Calculated properties

At the WC level, orthorhombic Sr₂CaAu (Cmcm, no. 63) shows a density of states within about 0.4 eV of the Fermi level of 0.957 states/eV per atom.
According to HSE06, a neutral missing C atom (V_{C}) in trigonal Hf₄Ti₂CN₅ (P3m1, no. 156) (48-atom cell) has a density of states within about 0.4 eV of the Fermi level of 0.268 states/eV per atom.
At the rMS-RPBEl level, Te on the I site (Te_{I}) (next to 1 Bi, 4 I, 4 O and 4 Y) in a sheet of YBiO₂I₂ (1 in 8) (remark: doubtful: it includes the strain energy of another functional's geometry) shows a substitution energy of 1.8 eV.
At the N12 level, the (112̄0) surface of rhombohedral KLiTlSb (R3m, no. 160) (7.1 Å film) shows an ionization energy of 3.2 eV.
At the HSE06 level, monoclinic PbSn₂HgSe₄ (P2/m, no. 10) shows a calculated band gap of 0.0 eV.
According to PET-OMAD-S (machine-learned potential), the (112̄0) surface of trigonal Sc₂AuGa₃ (P3m1, no. 156) (10.8 Å film) has a surface energy of 1.4 J/m2.
At the vdW-DF2 level, the (110) surface of tetragonal ordered Mg₀.₈Zn₀.₂Cu (P4/mmm, no. 123) (6.5 Å film) shows a work function of 3.8 eV.
According to HSE06, orthorhombic Ni₇LiCu₄ (Pmm2, no. 25) (remark: doubtful: it includes the strain energy of another functional's geometry) has a formation energy of 0.0 eV/atom.
According to PBEsol, tetragonal MnFeCoNi (I4̄m2, no. 119) has a bulk modulus of 244 GPa.
According to r2SCAN, tetragonal BaGa₂Ge₂ (I4/mmm, no. 139) has a formation energy of -0.4 eV/atom.
At the HSE06 level, trigonal Zr₃PtCu₂Al₃ (P31m, no. 157) shows a density of states within about 0.4 eV of the Fermi level of 0.403 states/eV per atom.
At the HISS level, the (100) surface of Fe7Si (I4/mmm) (9.8 Å film) (remark: doubtful: the cells may be in different spin or electronic states, so their differences needn't come from the stated change) shows a net magnetic moment of 2.5 μB/atom.
According to LDA, a thin film exposing the (010) face of Li₂TlCl₃ (about 8 Å thick (on the ordered crystal's own axes), with Rb for the outermost Tl) has an electron affinity of 2.1 eV.
At the TASK level, C on the N site (C_{N}) (next to 3 Al and 1 Ga) in monoclinic In₂Ga₃Al₂N₇ (Cm, no. 8) (1 in 21) shows a net spin moment of the cell of 1 μB and a largest spin moment on one atom of 0.352 μB.
According to LDA, AuSb2F12 (P-1) (remark: doubtful: a missing or small moment may come from starting with too little spin, or none) has a density of states within about 0.4 eV of the Fermi level of 0.184 states/eV per atom.
At the r2SCAN level, tetragonal PuOI (P4/nmm, no. 129) shows a largest spin moment on one atom of 4.378 μB.
At the HSE06 level, the (110) surface of tetragonal Ti₂WRu (P4/mmm, no. 123) (4.3 Å film) shows a density of states within about 0.2 eV of the Fermi level of 0.822 states/eV per atom.
According to r2SCAN+D3(BJ)-ATM, the (110) surface of monoclinic Sc₃In₂Te₆ (C2/m, no. 12) (17.8 Å film) has a density of states within about 0.2 eV of the Fermi level of 0.234 states/eV per atom.
According to HSE12, MoRh4 (I4/m) has a calculated band gap of 0.0 eV.
At the LDA level, the (112̄0) surface of rhombohedral Li₂HCl (R3̄m, no. 166) (5.0 Å film) (remark: doubtful: it includes the strain energy of another functional's geometry) shows a surface energy of 0.5 J/m2.
At the LDA level, the (11-20) surface of CuO2Br (R-3m) (4.7 Å film) shows a net magnetic moment of 0.0 μB/atom.
According to HSE06, ZnSnPSb (I212121) has a calculated widest gap near the Fermi level of 0.529 eV and a calculated gap between filled and empty levels of 0.529 eV.
At the TM level, Al on the Ge site (Al_{Ge}) in rhombohedral IrNiGe₂Si₂ (R3̄m, no. 166) (1 in 8) shows a density of states within about 0.4 eV of the Fermi level of 0.298 states/eV per atom.
At the WC level, a (10-10) film of Ti2NiAl3 (about 9 Å thick (on the ordered crystal's own axes), with Si for the outermost Al) shows a work function of 3.8 eV.
According to BLYP, a neutral H interstitial (Hᵢ) in rhombohedral PtAgBi₂O₆ (R3, no. 146) (30-atom cell) (remark: doubtful: the average over energy may be far from the value at the Fermi level itself, and can even change the other way) has a density of states within about 0.4 eV of the Fermi level of 0.318 states/eV per atom.
At the PBEsol level, orthorhombic TlGaO₂ (Ima2, no. 46) shows a bulk modulus of 72 GPa.
According to PBE0, triclinic Cs₂H₂SSe (P1̄, no. 2) has a median energy of the optical transitions of 9.681 eV.
At the PET-MAD-S 1.6 (machine-learned potential) level, the (100) surface of tetragonal GaMoO₄F (P4/nmm, no. 129) (13.6 Å film) shows a surface energy of 0.5 J/m2.
According to HSE06, Ti on the Lu site (Ti_{Lu}) in hexagonal LuCuO₂ (P6₃/mmc, no. 194) (1 in 8) (remark: doubtful: it includes the strain energy of another functional's geometry) has a substitution energy of 1.8 eV.
At the r2SCAN level, Hf on the Zr site (Hf_{Zr}) in trigonal ZrTi₂N₃ (P3̄m1, no. 164) (1 in 8) shows a density of states within about 0.4 eV of the Fermi level of 0.384 states/eV per atom.
According to TM, Mg substituting for Al in PdAl (P213) (1 in 16) has a density of states within about 0.4 eV of the Fermi level of 0.305 states/eV per atom.
According to SCAN+rVV10, the (112̄0) surface of rhombohedral Ag₄Al₃ (R3̄m, no. 166) (7.2 Å film) has a density of states within about 0.2 eV of the Fermi level of 0.317 states/eV per atom.